Calculated properties

orthorhombic ZrTi2VN4 (space group F222), neutral vacant vanadium site, 32-site supercell
functional: HSE06
density of electronic states g(E) within roughly 0.4 eV on either side of the Fermi level: 0.211 states/eV per atom
near-EF spin polarization: -20.84 %
net spin magnetisation per cell: 1.592 μ_B
highest spin magnetic moment among all atomic sites: 1.948 μ_B

rhombohedral Ca3WO6 (space group R-3), S on the O site (site 2 of 2), 1 out of 24
functional: HSE06
substitution energy E_sub: 2.92 eV

orthorhombic Mg2NiCoSb2 (space group Ibam)
functional: HSE06
density of electronic states g(E) within roughly 0.4 eV on either side of the Fermi level: 0.231 states/eV per atom
near-EF spin polarization: -6.85 %
highest spin magnetic moment among all atomic sites: 1.741 μ_B

orthorhombic Nb3W3Mo2 (space group Immm)
functional: r2SCAN
average volume per atom: 16.5 Å^3/atom